DFT results

[HSE] Ga2TeS4 (I4/m), F-on-S substitution: transition level (+1/-1) above Ev = 1.39 eV, transition level (+1/-1) below Ec = 1.20 eV
[HSE] cesium cadmium bromide (P63/mmc), Cd antisite on the Cs site: donor level (+1/0) above Ev = 2.49 eV, donor level (+1/0) below Ec = 1.63 eV, acceptor level (0/-1) above Ev = 2.56 eV, acceptor level (0/-1) below Ec = 1.56 eV
[HSE] alpha-AgI3O8, O vacancy defect, 4c site (0.08, 0.25, 0.41) (remark: further charges may be stable): transition level (+2/0) above Ev = 1.16 eV, transition level (+2/0) below Ec = 2.57 eV
[r2SCAN+rVV10 with HSE06 band edges] GaS (R-3m), F on S's site (remark: further charges may be stable): transition level (+1/-1) above Ev = 1.23 eV, transition level (+1/-1) below Ec = 1.19 eV
[r2SCAN with HSE06 band edges] In2CaF8 (C2/m), F interstitial: donor level (+1/0) above Ev = 1.25 eV, donor level (+1/0) below Ec = 5.65 eV, acceptor level (0/-1) above Ev = 2.77 eV, acceptor level (0/-1) below Ec = 4.12 eV
[DD-RSH-CAM] quartz-type boron arsenate (P3121), As antisite on the B site (remark: further charges may be stable): transition level (+2/0) above Ev = 4.58 eV, transition level (+2/0) below Ec = 4.40 eV
[DD-RSH-CAM] ordered Mg0.75Zn0.25S (P-43m), Zn antisite on the S site: donor level (+1/0) above Ev = 3.54 eV, donor level (+1/0) below Ec = 1.57 eV, acceptor level (0/-1) above Ev = 4.52 eV, acceptor level (0/-1) below Ec = 0.59 eV
[DD-RSH-CAM] Ag2CdSiTeSe3 (Cm), N on Te's site: acceptor level (0/-1) above Ev = 0.10 eV, acceptor level (0/-1) below Ec = 1.42 eV
[r2SCAN+rVV10 with HSE06 band edges] ZnBeTe2 (Pmn21), Zn on Te's site, site 2a at 0 0.86 0.23: double acceptor level (-1/-2) above Ev = 1.77 eV, double acceptor level (-1/-2) below Ec = 0.85 eV
[r2SCAN with HSE06 band edges] monoclinic double perovskite NbInSr2O6, La-on-Sr substitution (remark: further charges may be stable): donor level (+1/0) above Ev = 4.39 eV, donor level (+1/0) below Ec = 0.89 eV
[r2SCAN+rVV10 with HSE06 band edges] Bi2Se2S (R3m), Se vacancy defect, 3a position with (x, y, z) = (0, 0, 0.39) (remark: further charges may be stable): transition level (+2/0) above Ev = 0.81 eV, transition level (+2/0) below Ec = 0.30 eV
[HSE] HfInCuS4 (Imma), Cu antisite on the In site (remark: further charges may be stable): acceptor level (0/-1) above Ev = 0.23 eV, acceptor level (0/-1) below Ec = 1.06 eV, double acceptor level (-1/-2) above Ev = 0.97 eV, double acceptor level (-1/-2) below Ec = 0.32 eV
[HSE] zirconium trisulfide (Cmcm), P-on-S substitution, on the 8g position, fractional coordinates 0.2, 0.91, 0.25 (remark: further charges may be stable): transition level (+3/+1) above Ev = 0.29 eV, transition level (+3/+1) below Ec = 1.53 eV, donor level (+1/0) above Ev = 0.80 eV, donor level (+1/0) below Ec = 1.03 eV, acceptor level (0/-1) above Ev = 1.18 eV, acceptor level (0/-1) below Ec = 0.65 eV
[r2SCAN with HSE06 band edges] GaCdAsS (R3m), Cd vacancy defect (remark: further charges may be stable): double acceptor level (-1/-2) above Ev = 0.86 eV, double acceptor level (-1/-2) below Ec = 0.53 eV
[PBE0] sinoite (disilicon dinitride oxide), O antisite on the N site: transition level (+1/-1) above Ev = 4.95 eV
[HSE] BaAl2P4O14 (P-1), F-on-O substitution, site multiplicity 2, Wyckoff letter i, coordinates 0.23, 0.64, 0.98: transition level (+1/-1) above Ev = 4.15 eV, transition level (+1/-1) below Ec = 3.33 eV